Simulation summary

AlGa5N6 in Cmmm | GGA-PBEsol | lowest optical phonon at the zone centre (negative if imaginary) 154.4 cm⁻¹ | mean electronic relative permittivity 7.625 | long-wavelength refractive index (mean over directions) 2.761
Ga3BP4 in R3m | BEEF-vdW | volume 19 Å³ per atom
CdZnMgGe3As6 in P1 | r²SCAN | formation energy -0.2 eV per atom
rhombohedral FeLaO3, ε = -3% along [0001], all other strain components zero | HSE | net magnetic moment 1.0 μB per atom [expt.: unstrained FeLaO3 (orthorhombic perovskite, Pnma): saturation moment per atom = 0.0088 μB (single crystal, in a saturating field, weak ferromagnetic moment of canted antiferromagnet)]
Al4Pd5Sc in P4/mmm | r2SCAN+rVV10 | volume 15 Å³ per atom
Fe5SiAs in P4/mmm, (001) in-plane biaxial strain of -3%, no out-of-plane cell relaxation | GGA-PBEsol | density of states within about 0.2 eV of the Fermi level 1.203 states/eV per atom | spin polarisation near the Fermi level -49.57 % | largest spin moment on one atom 2.134 μB | energy relative to the unstrained cell 29.70 meV/atom | mean in-plane stress, positive in tension -13.87 GPa
Ni2CuPt3Nb6 in C2/m, at 5 gigapascals | HSE | density of states within about 0.4 eV of the Fermi level 0.480 states/eV per atom
AgCoLaSi2 in F222 | AM05 (remark: doubtful: it includes the strain energy of another functional's geometry) | energy of mixing from LaAg2Si2 and LaCo2Si2 in the I4/mmm structure 156.9 meV/atom
Hf2ZrCN2 in P3m1 | HSE | calculated band gap 0.0 eV
AgK3Te in P63/m | SOGGA (remark: doubtful) | density of states within about 0.2 eV of the Fermi level 0.380 states/eV per atom
HgPbSSe in P3m1 | GGA-PBEsol (remark: without LO-TO splitting) | highest zone-center phonon frequency 282 cm⁻¹
ordered Cs2.5Rb0.5Au2I in C2/m | r²SCAN | highest zone-centre vibration of the computed cell 89.54 cm⁻¹ | energy of mixing from Cs3Au2I and Rb3Au2I in the Immm structure 0.162 meV/atom